Computed values

K4Se3S (#156); MS2; effective mass of electrons: 0.56 m_e
RaAuSF (P4/nmm); HISS; effective mass of electrons: 0.31 m_e